DFT results

Nb3Te2 (space group #139)
functional: optB86b-vdW
density ρ: 7.91 g/cm3
formation energy with respect to competing phases: -9 meV/atom
N(EF): 0.52 per eV per atom

GaZr3N4 (space group Pm-3m)
functional: r²SCAN
net magnetization: 0.0 μ_B/atom

SmNiTl (space group #189), element: Ni
functional: PBEsol, harmonic
lowest zone-centre optic phonon wavenumber calculated with PBEsol (negative when imaginary): 61 cm^-1
highest Γ-point phonon frequency without LO-TO splitting (PBEsol): 173 cm^-1
PBEsol-calculated frequency of the lowest-lying cell-doubling phonon (negative for an unstable mode): 39 cm^-1
PBEsol frequency of the most unstable phonon mode (negative, or 0 if no mode is unstable): 0 cm^-1
ω_max (PBEsol phonons): 183 cm^-1
⟨ωph⟩ from PBEsol: 104 cm^-1

Ca3RhC4 (space group Immm)
functional: r²SCAN
current spin polarization (I_maj − I_min)/(I_maj + I_min): 0.00 %
lowest intraband plasma frequency over all polarization directions: 1.42 eV
ωp (maximum over directions): 4.97 eV
ρλ product: 16.8 10⁻¹⁶ Ω m²
ρ0λ along the optimal transport axis: 8.6 10⁻¹⁶ Ω m²
resistivity–mean free path product along the least favorable axis: 77.1 10⁻¹⁶ Ω m²